Computed values

LAK with a full core hole on r2SCAN geometries run on low-density amorphous InGaZnO4 (5.53 g/cm³), O atom (of a hydroxyl; neighbours Zn at 1.97 Å (which has 4 O), Ga at 2.21 Å (5 O), In at 2.25 Å (6 O); H at 0.968 Å; 0.97 Å from the defect) at interstitial H (charge +1; as a hydroxyl; nearest metals Zn at 2.5 Å, Ga at 2.7 Å, In at 2.8 Å, Zn at 2.9 Å and Zn at 3.0 Å) (remark: such values missed their lab check; a learned potential made the glass) finished: O K-edge absorption onset shift relative to the same atom without the defect = 1.82 eV, shift in the center of gravity of the O K-edge absorption relative to the same atom without the defect = 0.61 eV